Calculated properties

At the DFT-r2SCAN level, RuAl (CsCl structure) Σ3 (112)[11̄0] STGB containing Mn substituted for Al (areal solute density 1.15 atoms/nm²) (remark: not checked against measurements) shows a segregation energy from the same sort of site in bulk RuAl (negative if bound) (most stable site) of -0.11 eV.